Formula & Space group & Method & 450 nm reflectance [%] & 550 nm reflectance [%] & 633 nm reflectance [%] & 650 nm reflectance [%] \\
\hline
HfTi$_{5}$N$_{5}$ & C2/m, No. 12 & DFT (r2SCAN) & 57 & 64 & 66 & 66 \\
Y$_{6}$RhGa$_{2}$ & P$\bar{6}$2m, No. 189 & DFT (r2SCAN) & 42 & 43 & 48 & 48 \\
EuIn & P4/mmm & DFT (r2SCAN) & 66 & 58 & 54 & 53 \\
La$_{2}$Au$_{4}$InSi$_{3}$ & P$\bar{4}$m2, No. 115 & DFT (r2SCAN) & 50 & 56 & 52 & 52 \\
Pd$_{2}$NiSi & Cmcm, No. 63 & DFT (r2SCAN) & 48 & 54 & 57 & 57 \\
TiCo$_{2}$Pt & P4/mmm, No. 123 & DFT (r2SCAN) & 62 & 67 & 66 & 65 \\
PdRh3Te8 & C2/m & r2SCAN+rVV10 & 58 & 58 & 59 & 59 \\
Ba$_{3}$LaSe$_{4}$ & Cmmm, No. 65 & r2SCAN+rVV10 & 16 & 11 & 8 & 7 \\
VMoPt$_{2}$ & P4/mmm, No. 123 & DFT (r2SCAN) & 62 & 63 & 63 & 63 \\
SrAgTe$_{2}$S$_{4}$ & I$\bar{4}$2m, No. 121 & DFT (r2SCAN) & 38 & 46 & 48 & 49 \\
Sr$_{2}$Pt$_{6}$SiP & R$\bar{3}$m, No. 166 & DFT (r2SCAN) & 48 & 49 & 48 & 48 \\
BaSn$_{5}$ & P6/mmm, No. 191 & DFT (r2SCAN) & 73 & 71 & 71 & 71 \\